{"formula": "zinc metagermanate ilmenite", "xc": "TASK", "calculated lowest direct band-gap energy E_dir [eV]": 4.387}